Computed values

crystal, case, theory, workfunction [eV]
ScHf5C6, "(010) film, about 10 Å thick ({110} on the underlying cubic axes), with Ti for the outermost Hf", GGA-PBEsol, 4.20